Calculated properties

hybrid DFT (HSE06) run on low-density amorphous InGaZnO4 (mass density 4.75 g/cm³) containing an H_i defect, model 3 (168 atoms/cell), Fermi level at E_C, reservoir ½H2 (remark: a learned potential made the glass; not checked against measurements; includes a lasting rearrangement of the glass) finished: formation energy of the charge -1 defect at its most stable site as an OH group with two electrons trapped alongside = -0.10 eV